## hydroxylated β-Ga2O3(010), with 5.8 terminal OH and 5.8 bridging OH per nm², S atom (in CH3O3S; bonded to 3 O and C; accepting an H bond from O) of the adsorbed product of the step OH* + MeSO3H → O3SMe* + H2O, coverage 0.73 per nm²
HSE06 ΔSCF on r2SCAN+rVV10 geometries results
remark: not checked against measurements; the product may have lower forms
core-level S 2p3/2 binding-energy shift (relative to S bonded to 3 O and C in gaseous MeSO3H): -1.41 eV

## low-cristobalite SiO₂ (101) facet carrying trimethylsilyloxy groups at 2.4/nm² and OH at 2.4/nm², S atom (in Cl2OS; bonded to O and 2 Cl, and to C of the surface) of reacted SOCl2 (turned into CH3Cl2OS (with CH3 from the slab, on Si)), surface concentration Γ = 0.61 nm⁻²
HSE06 ΔSCF on r2SCAN+rVV10 geometries results
remark: not checked against measurements; one of several forms of this termination; other products may be lower; less sure, as electrons probably drifted into a level that the hole pulls down
core-level S 2p3/2 binding-energy shift (relative to S bonded to O and 2 Cl in gaseous SOCl2): -2.64 eV